Q: What does PBEsol+D3(BJ) give for Cs substituting for Ba (site 1 of 2) in Ba3InSb2O9 [P-3m1] (16.7% Cs)?
A: The density of states within about 0.4 eV of the Fermi level is 0.037 states/eV per atom.

Task: estimate the AM05 result for the Mn-Co-Sn compound MnCo₂Sn [P4/mmm].
Answer: density of states within about 0.4 eV of the Fermi level 0.600 states/eV per atom, spin polarisation near the Fermi level 24.37 % and largest spin moment on one atom 3.140 μB
When MnCo2Sn (L2_1, Fm-3m) is measured, the ordered moment is 3.6 μB (for Mn).